Computed values

Within RPBE, rhodium aluminide (RhAl) [No. 221] ([100] tensile deformation with full transverse and shear relaxation) (remark: past the first instability in r2SCAN) is found to have a true axial stress σt under 27.5% tensile strain of 24.8 GPa, a true axial stress σt under 30% tensile strain of 26.7 GPa, a true axial stress σt under 32.5% tensile strain of 28.4 GPa, a true axial stress σt under 35% tensile strain of 30.3 GPa, a true axial stress σt under 37.5% tensile strain of 32.1 GPa and a true axial stress σt under 40% tensile strain of 33.8 GPa. Within DFT-r2SCAN, Li(Ga) in α-gallium sesquioxide is found to have a shortest Li–O bond length, q = -2 of 1.96 Å and a lithium displacement from the lattice site in the -2 charge state of 0.07 Å. The etch step (*N)2(*NH)Si(NH2) + HF(g) + H2O(g) → (*N)(*NH)SiF(NH2) + *NH + H2O(g) (HF breaking the Si-N back bond (to *N), with H2O as the proton's relay) on amorphous Si3N4 substrate covered with NH2 at 4.3 per nm² and NH at 4.3 per nm² (Si center with Si-N distances of 1.71, 1.71, 1.81 and 1.85 Å before reaction, 1.81 Å bond cleaved, 1.16 nm² simulation cell) was studied in rev-vdW-DF2//r²SCAN+rVV10 (remark: not checked against measurements; a better way to the gas may need less; its edge-sharing tetrahedra may be unusually reactive; one patch of a glass that a learned potential made; one site of one small amorphous model; the surface is metastable, as it has a lower form), where its desorption energy E_des of the volatile product equals 0.52 eV. In2O3 (Ia-3) with Bi on 1.56% of the In sites (4.8×10²⁰ cm⁻³) (periodic array of neutral dopants, site beside 6 O, at the undoped r2SCAN lattice, site symmetry -3, no spin-orbit coupling) was studied in TASK on r²SCAN geometries (remark: not checked against measurements; another form is close in energy, and other methods may prefer it), where its valence-band shift ΔEv relative to the undoped crystal, aligned at the host cores equals -0.012 eV, its spectral weight retained by the valence band edge equals 99 %, its fraction of the valence band edge state on bismuth equals 0.1 %, its CBM shift upon doping, with host-core alignment equals 0.165 eV, its fraction of spectral weight preserved at the conduction band edge equals 87 % and its Bi share of the CB edge equals 2.4 %. Within DFT-HSE06, Fe(B) in c-boron nitride (overall spin moment 0 μB when the defect charge is +1, 1 μB when it is 0, metastable arrangement when it is 0) (remark: a lower electronic state was found; such barriers missed their lab check, and real ones can be far lower) is found to have a classical activation energy for hole capture at charge 0, from the CC diagram of 0.93 eV and an Eb (Marcus), hole capture, q = 0 of 0.82 eV. the reaction N2* → 2 N* on Si-terminated NbSi2(10-12) precovered with 5.9 N per nm² (1.53 nm² surface supercell) was studied in RPBE//rev-vdW-DF2 (remark: not checked against measurements; the surface itself rearranges; the layer rearranges into a lower form than its reference), where its reaction energy for separately adsorbed reactants and products equals -0.96 eV. one O atom on free-standing graphene with a divacancy whose 4 rim atoms are replaced by O was studied in r²SCAN+rVV10 (remark: r2SCAN+rVV10 missed the one such barrier measured; bonds of the sheet break open; a lower site may be missing; only between two bound sites, not for getting free; changing places with one of the sheet's atoms may be far easier; changing places with one of the sheet's atoms is probably far easier), where its activation energy for crossing the sheet from the site where it lands equals 1.67 eV. a regular N atom (as a self-trapping site) near the interface of SiO2 on Si3N4 (a-Si3N4 side, 3.1 Å from interface 1, site with 3 Si nearest neighbors) was studied in TASK (remark: one site in one model; the same calculation in HSE06 missed its lab check), where its spacing of the (q/q−1) and (q+1/q) charge transition levels, U_eff = ε(q/q−1) − ε(q+1/q), at q = -1 equals 0.85 eV.